Simulation summary

Within Boltzmann transport with scattering in proportion to the density of states (r2SCAN's bands fitted to HSE06's, with spin-orbit coupling), In4STe2 (Pnnm, #58) (temperature: 600, bands: hse06, doping: 19) is found to have a thermopower at n = 10¹⁹ cm⁻³ and T = 600 K with a scattering rate proportional to the density of states of -256 μV K⁻¹ and a S (p = 10¹⁹ cm⁻³, T = 600 K, 1/τ ∝ DOS) of 282 μV K⁻¹.